DFT results

- rubidium ozonide (P2$_1$/c, no. 14): r2SCAN atomic volume 17.7 Å3/atom